formula	symmetry	system	theory	remark	result	observed
Al1 As2 In2 Sb1	P3m1, no. 156	6 GPa	SevenNet-0 (machine-learned potential)	-	volume per atom 26.8 Å3/atom	-
niobium trialuminide	I4/mmm, no. 139	-	revTPSS	-	volume per atom 15.7 Å3/atom	-
B2 cesium bromide	-	-	r2SCAN	-	T_m 732.5 K	melting point 636 °C (approximate)
A15 Ta₃Sn	-	ε_biax = +1.2% in the (001) plane	PBE	-	electronic density of states near the Fermi level (within about 0.2 eV) 1.130 states/eV per atom; strain energy E_s 5.345 meV atom⁻¹; mean in-plane stress (negative in compression) 3.873 GPa	-
Pb1 Se1 Te4 Zn4	R3m, no. 160	-	HSE06	-	calculated lowest direct band-gap energy E_dir 1.457 eV	-
C1 O1 V2	R3̄m, no. 166	ε_biax = -3% in the (0001) plane	LAK	-	calculated band gap 0.00 eV	-
As2 Cu3 K3	R3̄m, no. 166	ε_biax = +1.5% in the (0001) plane	r2SCAN	doubtful	hole effective mass (harmonic mean over directions) 1.089 m_0	-
C1 N2 Nb1 Ta2	Pm, no. 6	ε_biax = +1.5% in the (100) plane	PBE	-	longest N bond length in the first coordination shell 2.217 Å; relative change in the (100) interplanar spacing -1.039 %	-
Cu2 Ga1 In1 O4	P3̄m1, no. 164	-	SevenNet-0+D3(BJ) (machine-learned potential)	without LO-TO splitting	highest-frequency Γ mode without LO–TO splitting 739 cm^-1	-
C4 Cr1 Pr1	Cmmm, no. 65	-	PBE	-	lattice parameter a 6.221 Å; b-axis length 13.33 Å; unit cell dimension c 3.493 Å	-
ScAlO3 perovskite	Pnma	+0.75% biaxial strain in the (010) plane	PBEsol	-	strain energy E_s 1.225 meV atom⁻¹; mean in-plane stress (negative in compression) 3.074 GPa	-
defect chalcopyrite mercury thiogallate	-	-	HSE06@PBE	-	calculated lowest direct band-gap energy E_dir 2.680 eV	smallest direct gap 2.84 eV
Be3 Cd1 S1 Se3	R3m, no. 160	-	PBEsol	-	CBM effective mass 0.78 m_0	-
Mo1 S1 Se3 W1	P3m1, no. 156	ε_biax = +3% in the (0001) plane, all other strains zero	vdW-DF-C09	doubtful: the gap is so narrow that the bands may be inverted	hole effective mass (harmonic mean over directions) 0.740 m_0	-
Hf2 N1 S1	Pmm2, no. 25	-	MACE-MPA-0 (machine-learned potential)	-	bulk modulus K 184 GPa	-
titanium mononitride	Fm3̄m, no. 225	lattice parameters set to ZrN values	LDA	without LO-TO splitting	highest-frequency Γ mode without LO–TO splitting 277 cm^-1	-
PHF2	P212121	-2.25% biaxial strain in the (001) plane	HSE06@PBE	-	calculated band gap 4.02 eV	-
Ga1 In1 O6 Sc2	P6̄m2, no. 187	-	SevenNet-0 (machine-learned potential)	-	volume per atom 12.4 Å3/atom	-
Cd1 Ga4 O8 Zn1	F4̄3m, no. 216	-	HSE06@PBE	-	calculated band gap 3.60 eV	-
Mn1 Ni2 Zn1	Pmmm, no. 47	-	r2SCAN+rVV10	-	electronic density of states near the Fermi level (within about 0.2 eV) 0.358 states/eV per atom; Fermi velocity averaged over the Fermi surface 5.784 10⁵ m/s; spin polarization near the Fermi level -0.72 %; largest on-site spin moment 3.727 Bohr magnetons	-
Fe1 Pb1 Ru2	Fm3̄m, no. 225	-	LDA	-	Fermi velocity averaged over the Fermi surface 2.947 10⁵ m/s; largest on-site spin moment 3.023 Bohr magnetons	-
Pt1 S4 V1	P2/m, no. 10	-	rev-vdW-DF2	-	electronic density of states near the Fermi level (within about 0.2 eV) 0.415 states/eV per atom; spin polarization near the Fermi level 80.24 %; largest on-site spin moment 1.102 Bohr magnetons	-
Mo1 S7 Se1 W3	P3m1, no. 156	-	PBE+D3(BJ)	-	calculated lowest direct band-gap energy E_dir 1.376 eV	-
Li8SnO6	P63cm	-	PET-MAD-S 1.6 (machine-learned potential)	-	bulk modulus K 76 GPa	-
Ga2 O5 Ti1	C2/c, no. 15	-	PBE0	-	calculated band gap 4.74 eV	-
tetragonal CsPb₂Br₅	-	-	PET-OMAD-S (machine-learned potential)	-	volume per atom 33.4 Å3/atom	-
Al3 Co2 Cu1 W2	Pmmm, no. 47	ε_biax = +1.5% in the (100) plane	EAM (force field)	doubtful: it relaxed to a cell whose proportions differ from the given one's by over 8%	volume per atom 14.8 Å3/atom	-
C1 N2 Ti2 V1	P3m1, no. 156	-	PBE	-	ρλ product along [001] 10.26 10⁻¹⁶ Ω m²	-
Bi1 Fe2 Na3 O6	C2/m, no. 12	-	r2SCAN	-	magnetic moment 0.00 μB per atom	-
KBr	Pm-3m	-	PBEsol+SOC	-	calculated band gap 3.94 eV	KBr (phase not stated): band gap 7.4 eV (single crystal, direct)
C3 Ge1 Si3 Sn1	P3m1, no. 156	-	MACE-MPA-0 (machine-learned potential)	doubtful: it relaxed to a cell whose proportions differ from the given one's by over 8%	volume per atom 14.3 Å3/atom	-
Al1 As1 Ga1 P1	Pmc2₁, no. 26	0.5 GPa	CHGNet 0.3.0 (machine-learned potential)	-	volume per atom 21.9 Å3/atom	-